{"formula": "trigonal Bi2O6Zn", "sg": "P-31m", "case": "neutral missing O atom, 27 atoms per supercell", "xc": "r2SCAN", "mean outward shift of the defect site's first shell of neighbours [Å]": 0.249, "largest shift of a host atom [Å]": 1.445}
{"formula": "trigonal Si5Sn3", "sg": "P3m1", "case": "neutral missing Si atom (site 4 of 5), 32 atoms per supercell", "xc": "r2SCAN", "mean outward shift of the defect site's first shell of neighbours [Å]": -0.488, "largest shift of a host atom [Å]": 2.030}
{"formula": "monoclinic Cd5Se4Te2Zn", "sg": "Cm", "case": "neutral missing Cd atom (site 5 of 5), 36 atoms per supercell", "xc": "r2SCAN", "mean outward shift of the defect site's first shell of neighbours [Å]": -0.175, "largest shift of a host atom [Å]": 0.245}
{"formula": "orthorhombic B6CLi", "sg": "Amm2", "case": "neutral missing B atom (site 3 of 5), 64 atoms per supercell", "xc": "r2SCAN", "mean outward shift of the defect site's first shell of neighbours [Å]": 0.048, "largest shift of a host atom [Å]": 0.254}
{"formula": "MoVS3Se", "sg": "P3m1", "case": "neutral Mo vacancy (next to 3 S and 3 Se), 36-atom cell", "xc": "r2SCAN+D3(BJ)", "mean outward shift of the defect site's first shell of neighbours [Å]": 0.008, "largest shift of a host atom [Å]": 0.169}
{"formula": "orthorhombic Ga3GeSc4", "sg": "Pmm2", "case": "neutral missing Sc atom (next to 5 Ga and 2 Ge), 32 atoms per supercell", "xc": "r2SCAN", "mean outward shift of the defect site's first shell of neighbours [Å]": -0.042, "largest shift of a host atom [Å]": 0.131}
{"formula": "cubic AsNiZn", "sg": "F-43m", "case": "neutral Ni on the As site, 24 atoms per supercell", "xc": "r2SCAN", "mean outward shift of the defect site's first shell of neighbours [Å]": 0.052, "largest shift of a host atom [Å]": 0.115}
{"formula": "monoclinic NiPd3Pt4", "sg": "C2/m", "case": "neutral Ni on the Pt site (next to 1 Ni, 7 Pd and 4 Pt), 32 atoms per supercell", "xc": "r2SCAN", "mean outward shift of the defect site's first shell of neighbours [Å]": -0.033, "largest shift of a host atom [Å]": 0.052}
{"formula": "tetragonal CdSTe2Zn2", "sg": "I-4m2", "case": "neutral Cd on the Zn site, 30 atoms per supercell", "xc": "r2SCAN", "mean outward shift of the defect site's first shell of neighbours [Å]": 0.163, "largest shift of a host atom [Å]": 0.168}
{"formula": "trigonal Al3FeSi2Zr3", "sg": "P31m", "case": "neutral Fe on the Si site, 27 atoms per supercell", "xc": "r2SCAN", "mean outward shift of the defect site's first shell of neighbours [Å]": -0.089, "largest shift of a host atom [Å]": 0.119}
{"formula": "monoclinic As2Ga7P2Sb3", "sg": "Cm", "case": "neutral Ga on the Sb site (site 2 of 3), 28 atoms per supercell", "xc": "r2SCAN", "mean outward shift of the defect site's first shell of neighbours [Å]": -0.144, "largest shift of a host atom [Å]": 0.186}
{"formula": "Li2SiO3", "sg": "Cmc21", "case": "neutral Si vacancy, 36-atom cell", "xc": "PBEsol", "mean outward shift of the defect site's first shell of neighbours [Å]": -0.142, "largest shift of a host atom [Å]": 0.778}
{"formula": "tetragonal C3Si5", "sg": "I-42m", "case": "neutral missing C atom (site 2 of 2), 40 atoms per supercell", "xc": "r2SCAN", "mean outward shift of the defect site's first shell of neighbours [Å]": 0.035, "largest shift of a host atom [Å]": 0.370}
{"formula": "monoclinic Ba6F2NO3", "sg": "C2/m", "case": "neutral missing Ba atom (site 2 of 2), 36 atoms per supercell", "xc": "r2SCAN", "mean outward shift of the defect site's first shell of neighbours [Å]": 0.278, "largest shift of a host atom [Å]": 0.397}
{"formula": "hexagonal CuNiSiSr", "sg": "P-6m2", "case": "neutral Ni on the Cu site, 32 atoms per supercell", "xc": "r2SCAN", "mean outward shift of the defect site's first shell of neighbours [Å]": -0.022, "largest shift of a host atom [Å]": 0.076}
{"formula": "Al5P2Sb3", "sg": "R3m", "case": "neutral P vacancy (site 1 of 2), 70-atom cell", "xc": "r2SCAN", "mean outward shift of the defect site's first shell of neighbours [Å]": -0.423, "largest shift of a host atom [Å]": 1.711}